Computed values

| Compound | Symmetry | System | Method | Calculated minimum direct band gap [eV] |
|---|---|---|---|---|
| P2WO8 | P-3m1 | sheet, 2 layers | HSEsol | 2.877 |
| GaIn4P4Sb | Imm2, orthorhombic | (100) facet, 8.4 Å film | HSE06 | 1.231 |